HfTaAlC (space group P-6m2) was studied in DFT-r2SCAN, where its density equals 10.85 g/cm³, its energy above competing phases equals 33 meV/atom, its cohesive energy equals 7.07 eV/atom and its states at Fermi level equals 0.33 per eV per atom.
Tl<sub>3</sub>(BH<sub>4</sub>)Br<sub>2</sub> (space group C222) was studied in r²SCAN+rVV10, where its density equals 6.80 g/cm³, its energy above competing phases equals 24 meV/atom and its cohesive energy equals 2.97 eV/atom.
SrSnS<sub>2</sub> (space group Pm) was studied in r²SCAN+rVV10, where its density equals 4.46 g/cm³, its energy above competing phases equals 17 meV/atom and its cohesive energy equals 4.39 eV/atom.
Cs2TlSbI6 (space group R-3) was studied in r²SCAN+rVV10, where its density equals 4.76 g/cm³, its energy above competing phases equals 33 meV/atom and its cohesive energy equals 2.56 eV/atom.
Within r²SCAN+rVV10, K<sub>2</sub>MgCl<sub>4</sub> (space group I4/mmm) is found to have a density of 2.18 g/cm³, an energy above competing phases of 14 meV/atom and a cohesive energy of 3.55 eV/atom.
Within r²SCAN+rVV10, CsTlBi<sub>2</sub>S<sub>4</sub> (space group P2/m) is found to have a density of 6.43 g/cm³, an energy above competing phases of 12 meV/atom and a cohesive energy of 3.27 eV/atom.
CaPb<sub>2</sub>GeS<sub>4</sub> (space group R-3m) was studied in DFT-r2SCAN, where its density equals 5.65 g/cm³ and its cohesive energy equals 3.88 eV/atom.
Within DFT-PBEsol, CsHgSiTe3 (space group P-1) is found to have a density of 5.77 g/cm³.
monoclinic yttrium nickelate was studied in r²SCAN+U, where its density equals 6.13 g/cm³ and its energy above competing phases equals -20 meV/atom.
K<sub>3</sub>Cu<sub>3</sub>Ta<sub>2</sub>S<sub>8</sub> (space group C2/c) was studied in r²SCAN+rVV10, where its density equals 3.93 g/cm³, its energy above competing phases equals -4 meV/atom and its cohesive energy equals 4.65 eV/atom.
Within r²SCAN+rVV10, SrGeH<sub>6</sub> (space group R-3m) is found to have a density of 3.41 g/cm³, an energy above competing phases of 152 meV/atom and a cohesive energy of 2.61 eV/atom.
Within DFT-r2SCAN, PtSbS (space group Pca21) is found to have a density of 9.24 g/cm³, an energy above competing phases of 37 meV/atom, a cohesive energy of 4.18 eV/atom and a states at Fermi level of 0.23 per eV per atom.
Within DFT-r2SCAN, YbRu<sub>2</sub>Ge<sub>2</sub> (space group I4/mmm) is found to have a density of 9.76 g/cm³, an energy above competing phases of -89 meV/atom, a cohesive energy of 5.09 eV/atom and a states at Fermi level of 1.15 per eV per atom.
Within DFT-r2SCAN, VRuOsGa (space group F-43m) is found to have a density of 12.70 g/cm³, an energy above competing phases of -5 meV/atom, a cohesive energy of 5.92 eV/atom and a states at Fermi level of 0.15 per eV per atom.
NaCa(BF4)3 (space group P312) was studied in r²SCAN+rVV10, where its density equals 1.89 g/cm³ and its cohesive energy equals 5.24 eV/atom.
Li6SrSi (space group R-3m) was studied in DFT-r2SCAN, where its density equals 1.46 g/cm³, its cohesive energy equals 2.10 eV/atom and its states at Fermi level equals 0.268 per eV per atom.
KMo<sub>2</sub>S<sub>4</sub> (space group C2/m) was studied in DFT-r2SCAN, where its density equals 4.02 g/cm³, its energy above competing phases equals 13 meV/atom, its cohesive energy equals 4.48 eV/atom and its states at Fermi level equals 0.16 per eV per atom.
HgCdTe<sub>2</sub> (space group Ibam) was studied in r²SCAN+rVV10, where its density equals 7.23 g/cm³ and its cohesive energy equals 2.07 eV/atom.
As measured, LaOF (CaF2 type, Fm-3m) has a density of 6 g/cm³ (X-ray density from lattice constants, X-ray diffraction). Within optB86b-vdW, rhombohedral LaOF (space group R-3m) is found to have a density of 5.77 g/cm³ and an energy above competing phases of 105 meV/atom.
Within r²SCAN+rVV10, CsPd5SnS2 (space group P4/mmm) is found to have a density of 8.04 g/cm³, an energy above competing phases of 23 meV/atom, a cohesive energy of 4.29 eV/atom and a states at Fermi level of 0.43 per eV per atom.
La7Al (space group P4/mmm) was studied in DFT-r2SCAN, where its density equals 6.12 g/cm³, its cohesive energy equals 3.97 eV/atom and its states at Fermi level equals 1.101 per eV per atom.
RaHgS<sub>2</sub> (space group Cmc2<sub>1</sub>) was studied in vdW-DF-cx, where its density equals 6.80 g/cm³.
RbF<sub>3</sub> (space group R-3m) was studied in r²SCAN+rVV10, where its density equals 3.72 g/cm³, its energy above competing phases equals -28 meV/atom and its cohesive energy equals 2.49 eV/atom.
Experimentally, Mg2TiO4 (Fd-3m) has a density of 3.52 g/cm³ (293 K). dimagnesium titanate (Mg<sub>2</sub>TiO<sub>4</sub>) (space group R3m) was studied in DFT-r2SCAN, where its density equals 3.56 g/cm³, its energy above competing phases equals 58 meV/atom and its cohesive energy equals 5.89 eV/atom.
Within DFT-r2SCAN, TlAgSb2Te4 (space group C2/m) is found to have a density of 7.10 g/cm³, an energy above competing phases of 25 meV/atom and a cohesive energy of 2.55 eV/atom.
Measurements on Zn2TiO4 (spinel, Fd-3m) find a density of 5.32 g/cm³ (X-ray density). Within DFT-r2SCAN, tetragonal spinel dizinc titanate is found to have a density of 5.34 g/cm³ and a cohesive energy of 5.07 eV/atom.
CsInSiS4 (space group C2) was studied in r²SCAN+rVV10, where its density equals 3.18 g/cm³ and its cohesive energy equals 3.97 eV/atom.
Within DFT-r2SCAN, BaB3C3 (space group P-62m) is found to have a density of 3.47 g/cm³, an energy above competing phases of 181 meV/atom, a cohesive energy of 6.38 eV/atom and a states at Fermi level of 0.29 per eV per atom.
Within DFT-r2SCAN, Ta<sub>2</sub>NbN<sub>3</sub> (space group P-62m) is found to have a density of 12.09 g/cm³, a cohesive energy of 7.48 eV/atom and a states at Fermi level of 0.10 per eV per atom.
Ti2NbN3 (space group Immm) was studied in DFT-r2SCAN, where its density equals 6.44 g/cm³, its cohesive energy equals 6.70 eV/atom and its states at Fermi level equals 0.42 per eV per atom.
Ba<sub>8</sub>CdGe<sub>3</sub> (space group Pm) was studied in DFT-r2SCAN, where its density equals 4.87 g/cm³, its energy above competing phases equals 32 meV/atom, its cohesive energy equals 2.93 eV/atom and its states at Fermi level equals 0.36 per eV per atom.
Within DFT-r2SCAN, NaPt<sub>2</sub>Bi<sub>3</sub> (space group R3m) is found to have a density of 11.52 g/cm³, an energy above competing phases of 61 meV/atom, a cohesive energy of 3.49 eV/atom and a states at Fermi level of 0.55 per eV per atom.